Computed values

Formula & Theory & Remark & Base-10 logarithm of the limiting high-pressure rate constant k$_∞$ in cm³ molecule⁻¹ s⁻¹ at 100 °C & Base-10 logarithm of the limiting high-pressure rate constant k$_∞$ in cm³ molecule⁻¹ s⁻¹ at 200 °C & Base-10 logarithm of the limiting high-pressure rate constant k$_∞$ in cm³ molecule⁻¹ s⁻¹ at 300 °C & Base-10 logarithm of the limiting high-pressure rate constant k$_∞$ in cm³ molecule⁻¹ s⁻¹ at 400 °C \\
\hline
homogeneous gas-phase protolytic reaction between Rh(CH$_2$CHCH$_2$)$_3$ and PH$_3$ producing Rh(CH$_2$CHCH$_2$)$_2$(PH$_2$) and CH$_3$CHCH$_2$ & transition-state theory with Eckart tunneling on PW6B95-D3(BJ)//ωB97X-D3(BJ) & the same calculation in ωB97M-V missed its lab check on rates & -19.5 & -18.5 & -17.7 & -17.1 \\
homogeneous gas-phase protolytic reaction between Ta(OH)$_3$I$_2$ and H$_2$O producing Ta(OH)$_4$I and HI & transition-state theory with Eckart tunneling on r2SCAN-D4//ωB97X-D3(BJ) & the same calculation in ωB97M-V missed its lab check on rates; overstated, as the saddle lies below the reactants & -11.1 & -11.8 & -12.2 & -12.4 \\
SiHF$_3$ + AlH$_3$ → SiH$_2$F$_2$ + AlH$_2$F (gas-phase ligand exchange) & transition-state theory with Eckart tunneling on CCSD(T)//ωB97X-D3(BJ) & not checked against measurements; overstated, as the saddle lies below the reactants & -14.5 & -14.2 & -14.0 & -13.8 \\
insertion reaction W(CH$_3$)$_6$ + SiCl$_2$ → W(SiCl$_2$CH$_3$)(CH$_3$)$_5$ in the gas phase & transition-state theory with Eckart tunneling on PBE0-D3(BJ)//ωB97X-D3(BJ) (ωB97X-V for some structures) & the same calculation in ωB97M-V missed its lab check on rates; overstated, as the saddle lies below the reactants; may be far slower at low pressure & -13.7 & -14.0 & -14.2 & -14.4 \\
the gas-phase ligand exchange MoBr4 + BCl3 → MoBr3Cl + BBrCl2 & transition-state theory with Eckart tunneling on r2SCAN-D4//ωB97X-D3(BJ) & not checked against measurements; one step's saddle wasn't found in DFT & -18.4 & -17.5 & -16.9 & -16.4 \\
SnCl$_3$ + GeH$_3$Cl abstraction channel of the gas-phase SnCl$_4$ + GeH$_3$ reaction & transition-state theory with Eckart tunneling on CCSD(T)//ωB97X-D3(BJ) & this method's rates of abstraction were about tenfold off measurements; its basis overbinds saddles with such heavy atoms, so the barrier is probably too low & -14.7 & -14.1 & -13.8 & -13.5 \\
ReF$_5$ + CH$_3$F abstraction channel of the gas-phase ReF$_6$ + CH$_3$ reaction & transition-state theory with Eckart tunneling on PW6B95-D3(BJ)//ωB97X-D3(BJ) & not checked against measurements; strong spin-orbit coupling is left out & -10.3 & -10.7 & -10.8 & -10.9 \\
reaction MoI$_4$(g) + SiHCl$_3$(g) → Mo(SiCl$_3$)I$_3$(g) + HI(g) & transition-state theory with Eckart tunneling on r2SCAN-D4//ωB97X-D3(BJ) (ωB97X-V for some structures) & not checked against measurements & -30.8 & -27.3 & -25.1 & -23.4 \\